gaseous CrO2H(NMe2), name: (dimethylamido)hydridodioxochromium
functional: ωB97X-D3(BJ)
Cr-O distance (center to ligand): 1.552 Å
Cr-H distance (center to ligand): 1.555 Å
Cr-N distance: 1.759 Å
H-Cr-N angle: 101 degrees
H-Cr-O angle: 103 degrees
N-Cr-O angle: 115 degrees